Simulation summary

Calculations on a parallel bilayer of boron phosphide on MoS2 in AbA Ab stacking (sites lettered from the bottom, anions in capitals, strained to a common lattice) with optB86b-vdW (remark: not checked against measurements; sensitive to the choice of valence shells) yield an energy relative to AbA Bc stacking of 43.60 meV per unit cell and an interlayer spacing between the facing atomic planes of 3.576 Å.